With HSE06 hybrid DFT, we obtain for C_O near the a-SiO2/a-InGaZnO4 interface (model 2) (6.6 Å deep in a-InGaZnO4, measured from interface 1) (remark: one site in one model; a metastable level; the glass itself may hold the carrier; includes a wider rearrangement of the stack; this method missed its lab check) a (+1/0) charge transition level above the a-InGaZnO4 VBM of 2.25 eV. With TASK, we obtain for hydrogen interstitial close to the amorphous HfO2/amorphous InGaZnO4 interface (on the a-HfO2 side, 1.8 Å from interface 1, bonds: 1 O at charge +1, 1 In and 1 Zn at charge -1) (remark: one site in one model; one charge is only metastable; its depth differs with its charge; the same calculation in HSE06 missed its lab check) a (+1/-1) charge transition level above the a-InGaZnO4 VBM of 3.12 eV. With r2SCAN meta-GGA, we obtain for vacant O site near the boundary between non-crystalline Al2O3 and non-crystalline InGaZnO4 (0.7 Å deep in a-InGaZnO4, measured from interface 2) (remark: one site in one model; one charge is only metastable; a lower structure may be missing; the same calculation in HSE06 missed its lab check) a (+2/+1) charge transition level above the a-InGaZnO4 VBM of 3.18 eV.